Computed values

Crystal, Symmetry, Functional, θ_D from elastic constants [K]
BaPbHgO₂Cl₂, No. 8, DFT-HSE06, 166.0